First-principles data

## Sn2ZrPbO7 (P21/m, no. 11)
DFT-PBEsol results
calculated smallest direct gap: 2.566 eV

## BaPbHf2O6 (Fm-3m)
DFT-HSE06 results
calculated smallest direct gap: 4.488 eV

## Pt2Lu2O7 (Fd-3m, no. 227)
DFT-HSE06 results
calculated smallest direct gap: 3.797 eV
median energy of the optical transitions: 7.681 eV

## ordered W0.5Mo0.5O3 (R3m, no. 160), -1.5% (0001) biaxial strain
DFT-HSE06 results
calculated smallest direct gap: 3.330 eV
energy relative to the unstrained cell: 5.180 meV/atom
mean in-plane stress, positive in tension: -3.792 GPa